DFT results

hexagonal CuBaAs (P-6m2, hexagonal) was studied in r2SCAN meta-GGA, where its mass per unit volume equals 6.10 g cm⁻³, its decomposition energy (negative if stable) equals -34 meV per atom and its cohesive energy per atom equals 3.83 eV/atom.